First-principles data

Formula	Symmetry	Case	Method	Result
Mo2SSe3	-	sheet, +3.2% uniaxial strain along the shortest lattice vector, other dimensions fixed	LDA	E(ε) − E(0) 11.33 meV atom⁻¹; uniaxial stress (tension positive) 3.623 N/m
SnGeSi4	P3m1	-0.75% uniaxial strain along [1-100]	MACE-MPA-0 (machine-learned potential)	E(ε) − E(0) 0.380 meV atom⁻¹; stress along the uniaxial loading direction (positive for tension) -0.692 GPa
TiVO4	P-421m	+1.5% biaxial strain in the (100) plane	MACE-MPA-0 (machine-learned potential)	E(ε) − E(0) 4.155 meV atom⁻¹; direction-averaged in-plane stress σip (positive for tension) 4.293 GPa
lead aluminum tantalum oxide (Pb2AlTaO6)	P4/mmm, tetragonal	shear strain of +1.5% between the [001] and [110] directions	PBEsol	E(ε) − E(0) 0.927 meV atom⁻¹; shear stress component 1.629 GPa
Al3P2As	P3m1, trigonal	-3.6% [0001] uniaxial strain	GFN1-xTB (tight binding)	E(ε) − E(0) 10.19 meV atom⁻¹; stress along the uniaxial loading direction (positive for tension) -4.202 GPa
Ca2TiSiO6	P4/mmm, tetragonal	+1% [110] uniaxial strain	SevenNet-l3i5+D3(BJ) (machine-learned potential)	E(ε) − E(0) 0.936 meV atom⁻¹; stress along the uniaxial loading direction (positive for tension) 2.879 GPa
carbon	-	sheet, uniaxially strained in-plane by +2.25%, normal to a shortest lattice vector, remaining dimensions unchanged	r2SCAN	E(ε) − E(0) 13.94 meV atom⁻¹; uniaxial stress (tension positive) 7.865 N/m
In3Ga2Al2As7	R3m	-0.5% biaxial strain in the (0001) plane	PET-OMat-S (machine-learned potential)	E(ε) − E(0) 0.513 meV atom⁻¹; direction-averaged in-plane stress σip (positive for tension) -0.622 GPa